Calculated properties

[RPBE] diffusion of Ta along the (11-22)[1-100] symmetric tilt GB in hcp Ru (remark: the same calculation in r2SCAN missed its lab check): Ta–V pair migration energy along [1-100] (Ru sites) = 1.96 eV, Ta–V pair migration energy along [11-2-3] (Ru sites) = 1.45 eV